First-principles data

[DFT-r2SCAN] PdSrGe3 (I4mm): heat of formation = -0.56 eV/atom
[PET-MAD-S 1.6 (machine-learned potential)] BeMg5SSe5 (R3): heat of formation = -1.40 eV/atom
[DFT-r2SCAN] Ca4NiO6 (R-3c): bulk modulus = 125 GPa
[DFT-PBEsol] Bi4SiS4 (Cc): heat of formation = -0.23 eV/atom
[rMS-RPBEl] Zn2Mg2TeS3 (Cm) (remark: doubtful): hole effective mass m_h* harmonically averaged over directions = 0.441 m0
[DFT-r2SCAN] Li3WO3H3 (R3) (remark: doubtful): conduction-band effective mass = 4.17 m0
[DFT-r2SCAN] V2Ti2C3 (R-3m): average DOS within approximately ±0.2 eV of the Fermi level = 0.737 states/eV per atom
[r2SCAN+D3(BJ)] CTe2 (P4_2/mnm): theoretical minimum direct band gap = 1.685 eV
[BEEF-vdW] fluorite-type PtSn2 (Fm-3m): theoretical band gap E_g = 0.00 eV
[r2SCAN+SOC] WAl5 (R32), +2% biaxial strain in the (10-10) plane: V/N = 15.6 Å³/atom
[MS1] B2 NpTe: net magnetization = 2.48 μ_B/atom
[DFT (LDA)] ScInS2 (P63/mmc): hole effective mass m_h* harmonically averaged over directions = 0.283 m0